Computed values

compound  space group  functional  Fe 3d orbital occupancy per atom  normalized first moment of the occupied Fe 3d projected density of states about EF [eV]  Pd 4d orbital occupancy per atom  normalized first moment of the occupied Pd 4d projected density of states about EF [eV]  Cu 3d orbital occupancy per atom  normalized first moment of the occupied Cu 3d projected density of states about EF [eV]
Cu4Pd4Fe  No. 139  r2SCAN  6.4  -4.18  9.4  -2.98  9.8  -2.63